| crystal | space group | theory | energy relative to the composition-weighted average of HfSiO4 and HfZrO4 in their I41/a forms [meV atom⁻¹] |
|---|---|---|---|
| Hf2ZrSiO8 | I-4 | MACE-MPA-0+D3(BJ) (machine-learned potential) | -3.633 |